First-principles data

amorphous SiO$_2$ surface with an OH density of 4.1 nm⁻², reaction O-[C3H9Si]* + Hf(MeCp)2Me(OMe) → O-Hf(MeCp)2(OMe)* + [C3H9Si]Me (Hf(MeCp)2Me(OMe) = methoxo(methyl)bis(methylcyclopentadienyl)hafnium) at a full inhibitor layer of (dimethylamino)trimethylsilane (bound by SiMe3(NMe2) + H* → SiC3H9* + C2H7N; 2.8 per nm²), 1.45 nm² surface unit cell, gas-phase pressure of 10 Pa by transition-state theory on HSE06-D3(BJ)//r2SCAN+rVV10 (remark: not checked against measurements; from a constrained structure, not a true saddle; one patch of a glass that a learned potential made; the slab has a lower form; with estimated vibrations) → common logarithm of the forward reaction rate coefficient (per second, from the adsorbed state) at 250 °C -26.6